Computed values

| Crystal | Symmetry | Theory | Result |
|---|---|---|---|
| LaPSe$_{4}$ | P2$_{1}$/m | rev-vdW-DF2 | computed minimum direct band gap 1.12 eV |
| KNaGeO$_{3}$ | Pna2$_{1}$ | HSE | computed minimum direct band gap 4.97 eV; computed electronic band gap E$_{g}$ with SOC included 4.97 eV; crystallographic density D$_{x}$ 3.41 g/cm3; signed distance to the hull of all other phases (positive above) 8 meV per atom |
| Hf$_{3}$O$_{3}$N$_{2}$ | Cmcm | HSE | computed minimum direct band gap 4.74 eV; computed electronic band gap E$_{g}$ with SOC included 4.58 eV; crystallographic density D$_{x}$ 9.08 g/cm3; signed distance to the hull of all other phases (positive above) 24 meV per atom |
| BaSn2P2 | P42mc | HSE | computed minimum direct band gap 1.57 eV; computed electronic band gap E$_{g}$ with SOC included 1.37 eV |